{"formula": "the reaction Ir(acac)(CO)2(g) + 1/2 SiH4(g) → Ir(s) + 1/2 SiH3OC(CH3)(CHC(CH3)(O))(g) + 2 CHCOH(g) + 1/2 CO2(g)", "case": "acac: acetylacetonate", "xc": "ωB97M(2) with measured sublimation enthalpies", "remark": "the same calculation in ωB97M-V missed its lab check", "ΔH_rxn(298 K) [eV]": 5.38}
{"formula": "reaction Rh(Me-amd)(CO)2(g) → Rh(s) + CH3NCCH2(g) + HCN(g) + 2 CO(g) + 3/2 H2(g)", "case": "Me-amd: N,N'-dimethylacetamidinate", "xc": "ωB97M-V with measured sublimation enthalpies", "remark": "this method missed its lab check", "ΔH_rxn(298 K) [eV]": 2.99}
{"formula": "reaction MoI4(g) + 3 SiH3CH3(g) → MoSi2(s) + SiI4(g) + 9/2 H2(g) + 3 CH3(g)", "xc": "ωB97M-V with measured sublimation enthalpies and rev-vdW-DF2's formation energy of the solid", "remark": "this method missed its lab check", "ΔH_rxn(298 K) [eV]": 1.86}
{"formula": "reaction W(C6H6)2(g) + 5 SiH2Cl2(g) → WSi2(s) + 3 SiCl2(g) + 6 C2H2(g) + 3 H2(g) + 4 HCl(g)", "xc": "ωB97M(2) with measured sublimation enthalpies and rev-vdW-DF2's formation energy of the solid", "remark": "the same calculation in ωB97M-V missed its lab check", "ΔH_rxn(298 K) [eV]": 17.56}
{"formula": "reaction Ir(EtCp)(cod)(g) + AlH(CH3)2(g) → IrAl(s) + 17/7 cyclo[C(CCH2)CHCHCHCH](g) + 47/7 H2(g)", "case": "cod: 1,5-cyclooctadiene", "xc": "ωB97M-V with measured sublimation enthalpies and rev-vdW-DF2's formation energy of the solid", "remark": "this method missed its lab check", "ΔH_rxn(298 K) [eV]": 5.83}
{"formula": "reaction Ni(iPr-dad)2(g) + 2 SiH3CH3(g) → NiSi2(s) + 8/3 CH3C(CH2)NH2(g) + 4/3 CH2CNH(g) + 11/3 C2H4(g) + 10/3 H2(g)", "case": "iPr-dad: 1,4-diisopropyl-1,4-diazabutadiene", "xc": "ωB97M(2) with measured sublimation enthalpies and rev-vdW-DF2's formation energy of the solid", "remark": "the same calculation in ωB97M-V missed its lab check", "ΔH_rxn(298 K) [eV]": 4.99}
{"formula": "reaction MoO2I2(g) + 3/2 N2H4(g) → Mo(s) + 3/2 N2(g) + 2 H2O(g) + 2 HI(g)", "xc": "CCSD(T) with measured sublimation enthalpies", "ΔH_rxn(298 K) [eV]": -2.01}
{"formula": "the reaction Co(acac)2(g) + 2/3 Si3H8(g) → CoSi2(s) + 2 CH3CCH(g) + 2 HCHO(g) + 2 CO(g) + 11/3 H2(g)", "case": "acac: acetylacetonate", "xc": "ωB97M-V with measured sublimation enthalpies and rev-vdW-DF2's formation energy of the solid", "remark": "this method missed its lab check", "ΔH_rxn(298 K) [eV]": 5.40}
{"formula": "reaction 13/3 [Al(CH3)2Cl]2(g) + TiI4(g) → Al3Ti(s) + 13/3 Al(CH3)Cl2(g) + 4/3 AlI3(g) + 13 CH3(g)", "xc": "ωB97M(2) with measured sublimation enthalpies and rev-vdW-DF2's formation energy of the solid", "remark": "the same calculation in ωB97M-V missed its lab check", "ΔH_rxn(298 K) [eV]": 28.10}
{"formula": "reaction Pt(CH3)2(CO)2(g) + SiH3N(CH3)2(g) → PtSi(s) + CH3NCH2(g) + 2 CO(g) + 2 H2(g) + 2 CH3(g)", "xc": "ωB97M(2) with measured sublimation enthalpies and rev-vdW-DF2's formation energy of the solid", "remark": "the same calculation in ωB97M-V missed its lab check", "ΔH_rxn(298 K) [eV]": 3.27}
{"formula": "reaction Ni(Me-amd)2(g) + 2 Al(C2H5)3(g) → Ni(s) + 2 Al(Me-amd)(C2H5)2(g) + C2H4(g) + C2H6(g)", "case": "Me-amd: N,N'-dimethylacetamidinate", "xc": "ωB97M(2) with measured sublimation enthalpies", "remark": "the same calculation in ωB97M-V missed its lab check", "ΔH_rxn(298 K) [eV]": -3.34}
{"formula": "the reaction Rh(acac)3(g) + AlH3(N(CH3)3)(g) → RhAl(s) + N(CH3)3(g) + 3 CH2CCHCCH(g) + 6 H2O(g)", "case": "acac: acetylacetonate", "xc": "ωB97M(2) with measured sublimation enthalpies and rev-vdW-DF2's formation energy of the solid", "remark": "the same calculation in ωB97M-V missed its lab check", "ΔH_rxn(298 K) [eV]": 8.43}
{"formula": "reaction 3 Mo(C6H6)2(g) + SiH3N(CH3)2(g) → Mo3Si(s) + 6 C6H6(g) + CH3NCH2(g) + 2 H2(g)", "xc": "ωB97M(2) with measured sublimation enthalpies and rev-vdW-DF2's formation energy of the solid", "remark": "the same calculation in ωB97M-V missed its lab check", "ΔH_rxn(298 K) [eV]": -3.85}
{"formula": "the reaction Ta(N(CH3)2)5(g) + 3 Al(CH3CH(CH2)CH3)3(g) → Al3Ta(s) + 9/2 CH3CH(CH3)CH3(g) + 9/2 CH3C(CH2)CH3(g) + 5 CH3NCH2(g) + 5/2 H2(g)", "xc": "ωB97M(2) with measured sublimation enthalpies and rev-vdW-DF2's formation energy of the solid", "remark": "the same calculation in ωB97M-V missed its lab check", "ΔH_rxn(298 K) [eV]": 5.80}
{"formula": "NbBr5(g) + 13/8 Si2H6(g) → NbSi2(s) + 5/4 SiBr4(g) + 39/8 H2(g)", "xc": "CCSD(T) with measured sublimation enthalpies and rev-vdW-DF2's formation energy of the solid", "ΔH_rxn(298 K) [eV]": -3.48}
{"formula": "the reaction 2 RuCl2(CO)3(g) + 13/3 SiH3N(CH3)2(g) → Ru2Si3(s) + 4/3 SiHCl3(g) + 13/3 CH3NCH2(g) + 6 CO(g) + 8 H2(g)", "xc": "ωB97M(2) with measured sublimation enthalpies and rev-vdW-DF2's formation energy of the solid", "remark": "the same calculation in ωB97M-V missed its lab check", "ΔH_rxn(298 K) [eV]": 1.97}
{"formula": "reaction RuF5(g) + 5/2 chd(g) → Ru(s) + 5/2 C6H6(g) + 5 HF(g)", "case": "chd: 1,3-cyclohexadiene", "xc": "ωB97M(2) with measured sublimation enthalpies", "remark": "the same calculation in ωB97M-V missed its lab check", "ΔH_rxn(298 K) [eV]": -6.19}
{"formula": "reaction 1/2 [Al(N(CH3)2)3]2(g) + 1/3 [CuI]3(g) → Cu(s) + Al(N(CH3)2)2I(g) + CH3NCH2(g) + 1/2 H2(g)", "xc": "ωB97M-V with measured sublimation enthalpies", "remark": "this method missed its lab check", "ΔH_rxn(298 K) [eV]": 1.72}
{"formula": "reaction Ti(N(CH3)2)4(g) + 2 SiH3CH3(g) → TiSi2(s) + 4 CH3NCH2(g) + 4 H2(g) + 2 CH4(g)", "xc": "ωB97M-V with measured sublimation enthalpies and rev-vdW-DF2's formation energy of the solid", "remark": "this method missed its lab check", "ΔH_rxn(298 K) [eV]": 2.99}
{"formula": "reaction TaCp(CO)4(g) + 4 SiH2I2(g) → TaSi2(s) + 2 SiI4(g) + 5/2 C2H4(g) + 4 CO(g) + 3/2 H2(g)", "xc": "ωB97M-V with measured sublimation enthalpies and rev-vdW-DF2's formation energy of the solid", "remark": "this method missed its lab check", "ΔH_rxn(298 K) [eV]": 0.38}